{"formula": "AlN(10-10) slab with each top Al terminated by a single NH2 and each top N by a single H", "case": "surface N atom (bonded to 3 Al, and to Al of the adsorbate; 1.7 Å below the adsorbate-free surface's top heavy atom) beside the adsorbed product of the step N-AlMe(OiPr)* + NH3 → N-Al(NH2)(OiPr)* + CH4 (earlier: AlMe2(OiPr) monomer binds at N-H and loses Me as CH4), adsorbed at an areal density of 1.08/nm²", "xc": "r2SCAN+rVV10", "remark": "the product may have lower forms", "smallest bonded N–Al distance [Å]": 1.88, "longest N-Al bond distance [Å]": 1.90, "distance from surface N to the bonded Al atom of the adsorbate [Å]": 1.90}
{"formula": "the reactant complex of the gas-phase insertion TaBr5 + SiF2 → Ta(SiBrF2)Br4", "case": "singlet", "xc": "PBE0-D3(BJ)//ωB97X-D3(BJ)", "remark": "not checked against measurements", "enthalpy minus the summed enthalpies of the isolated reactants, all at 298 K [kJ/mol]": -41.0}
{"formula": "amorphous InGaZnO4 with 6.9 OH per nm²", "case": "surface O atom (bonded to H and In, and to Al of the adsorbate; donating an H bond to O; 2.0 Å below the adsorbate-free surface's top heavy atom) beside the adsorbed product of the step O-H* + O-AlMe2* → (O)2AlMe* + CH4 (earlier: AlMe3 monomer binds at O-H and loses Me as CH4), coverage 0.86 per nm²", "xc": "r2SCAN ΔSCF on r2SCAN+rVV10 geometries", "remark": "its lab check passed, but had no case like this; one small patch, and a learned potential made the glass; the surface is metastable, as it has a lower form; the product may have lower forms", "O 1s core-level binding energy (CLBE, from the surface's pre-adsorption vacuum level, aligned to one measured peak) [eV]": 536.19, "ΔEB(O 1s) relative to the substrate line [eV]": 1.64, "initial-state term of ΔEB(O 1s) relative to the substrate line [eV]": 0.56, "ΔBE_final(O 1s) vs. substrate peak [eV]": 1.08}
{"formula": "H_i defect in amorphous In-Ga-Zn oxide, cation ratio In:Ga:Zn = 3:2:1", "case": "sample #5, 174 atoms", "xc": "HISS", "remark": "a learned potential made the glass; not checked against measurements", "(+1/-1) transition level below the conduction band minimum (most stable site for each charge state, hydride only for charge -1) [eV]": -0.56, "EC − ε(+1/-1) with each charge state at its lowest-energy site [eV]": -0.15}
{"formula": "V_O in a-In-Zn-O (In:Zn = 1:1)", "case": "sample-averaged", "xc": "HSE06 + transition-state theory with r2SCAN prefactors", "remark": "a learned potential made the glass; not checked against measurements", "log10 of the defect diffusion coefficient in cm²/s at 100 °C, with the Fermi level at the CBM and trapping at charge 0": -18.6, "log10 of the defect diffusion coefficient in cm²/s at 200 °C, with the Fermi level at the CBM and trapping at charge 0": -15.1, "log10 of the defect diffusion coefficient in cm²/s at 300 °C, with the Fermi level at the CBM and trapping at charge 0": -12.9, "log10 of the defect diffusion coefficient in cm²/s at 400 °C, with the Fermi level at the CBM and trapping at charge 0": -11.3}
{"formula": "TaN (tantalum nitride)", "sg": "P-6m2", "case": "structure type WC, compressive load ∥ [0001], other σij = 0", "xc": "r2SCAN", "energy increase ΔE over the unstrained state at 12% compressive strain [meV/atom]": 501.4, "energy increase ΔE over the unstrained state at 14% compressive strain [meV/atom]": 712.0, "energy increase ΔE over the unstrained state at 16% compressive strain [meV/atom]": 970.3, "energy increase ΔE over the unstrained state at 18% compressive strain [meV/atom]": 1281.7, "energy increase ΔE over the unstrained state at 20% compressive strain [meV/atom]": 1651.4}
{"formula": "amorphous In-Ga-O with In:Ga = 3:1", "case": "Ga atom (bonded to 5 O; 3.84 Å from the defect) at an O vacancy (charge +2; the missing O was bonded to 3 In and 1 Ga; nearest metals Ga at 1.9 Å, In at 2.3 Å, In at 2.5 Å, In at 2.5 Å and In at 3.4 Å)", "xc": "HSE06 on r2SCAN geometries", "remark": "such values missed their lab check; a learned potential made the glass; includes a lasting rearrangement of the glass", "gallium-71 quadrupolar coupling C_Q [MHz]": 17.7}
{"formula": "a parallel bilayer of WSe2 midway between AbA BcB and AbA CaC stacking", "case": "under a vertical pressure of 0.5 GPa, sites lettered from the bottom, anions in capitals", "xc": "optB86b-vdW", "remark": "not checked against measurements; sensitive to the choice of valence shells", "H − H(AbA BcB) [meV per unit cell]": 19.16, "spacing of the atomic planes bounding the van der Waals gap [Å]": 3.244}
{"formula": "Mo(110) (clean surface)", "case": "reaction Mo(PhEt)2 → Mo(PhEt)* + PhEt* (Mo(PhEt)2 = bis(ethylbenzene)molybdenum) at a full inhibitor layer of ethanol (bound by EtOH → C2H5O* + ½ H2; 5.9 per nm²), surface cell area 1.54 nm², p = 10 Pa", "xc": "transition-state theory on optB88-vdW//r2SCAN+rVV10", "remark": "not checked against measurements; a by-product's leaving isn't counted; from a constrained structure, not a true saddle; the inhibitors move aside, over an unknown barrier; the top may be a constrained point on the way into the layer; with estimated vibrations", "common logarithm of the net per-site reaction rate in s⁻¹ at 150 °C, competition from other reactions ignored": -46.2, "common logarithm of the net per-site reaction rate in s⁻¹ at 250 °C, competition from other reactions ignored": -37.6, "common logarithm of the net per-site reaction rate in s⁻¹ at 350 °C, competition from other reactions ignored": -31.7}
{"formula": "ScF3(100) at its fivefold site", "case": "reaction Sc(py)* + 3 F* → Sc vacancy + ScF3(py)(g) (py = pyridine) at a top Sc atom (originally bonded to 5 F), in-plane supercell area: 1.62 nm2", "xc": "RPBE//r2SCAN+rVV10", "remark": "not checked against measurements; the vacancy's form may be peculiar to r2SCAN+rVV10", "energy required for desorption of the etch product [eV]": 4.32}
{"formula": "gaseous GeH3(SiMe3)", "case": "name: (trimethylsilyl)germane", "xc": "PBE0-D3(BJ)//ωB97X-D3(BJ)", "vertical ionization energy [eV]": 9.27}
{"formula": "TiF* dissociation to Ti* + F* at the Si/Ti-terminated Ti5Si3(0001) surface", "xc": "optB88-vdW//rev-vdW-DF2", "remark": "this method puts whole depositions too far uphill; the program warned about an electronic state", "ΔE_rxn (species adsorbed separately) [eV]": -0.29}
{"formula": "GaAs (gallium arsenide)", "case": "pair made of a copper dopant on a gallium site and an oxygen dopant on an arsenic site, global-minimum configuration found for each charge state", "xc": "HSE06", "acceptor ionization energy (0/-1) [eV]": 0.21, "pressure coefficient of the (0/-1) charge transition level with respect to the valence band edge [meV/GPa]": -3, "pressure coefficient of the depth of the (0/-1) charge transition level below the conduction band edge [meV/GPa]": 121}
{"formula": "gaseous CClBr3⁻", "case": "doublet, anion of: tribromochloromethane", "xc": "ωB97X-D3(BJ)", "lowest spin population on an individual bromine atom from Hirshfeld analysis": 0.07, "highest Br Hirshfeld spin population": 0.34}
{"formula": "isolated neutral H–La diatomic system", "case": "ΔE = E_pair − ΣE_atom, lowest electronic state identified", "xc": "scalar-relativistic Hartree-Fock", "remark": "not checked against measurements", "pair potential V(r) at r = 1.2 Å [eV]": 5.724, "pair potential V(r) at r = 1.3 Å [eV]": 3.252, "pair potential V(r) at r = 1.4 Å [eV]": 1.521, "pair potential V(r) at r = 1.5 Å [eV]": 0.294, "pair potential V(r) at r = 1.6 Å [eV]": -0.573}
{"formula": "amorphous In-Ga-Zn oxide (In:Ga:Zn = 2:1:1)", "case": "O atom (neighbours In at 2.05 Å (which has 4 O), Ga at 2.07 Å (5 O), In at 2.14 Å (5 O), In at 2.40 Å (6 O); 3.67 Å from the defect) at an O vacancy holding two H (charge 0; as two H on metals; the missing O was bonded to 4 In; nearest metals In at 1.9 Å, In at 2.4 Å, In at 2.6 Å, In at 3.5 Å and In at 3.6 Å)", "xc": "r2SCAN", "remark": "not checked against measurements; a learned potential made the glass; includes a lasting rearrangement of the glass; with the core hole its sign may differ", "initial-state O 1s core-level shift (CLS) from the mean O binding energy in the defect-free film [eV]": 0.77, "O 1s binding energy shift in the initial-state approximation, relative to the same atom without the defect [eV]": 1.07}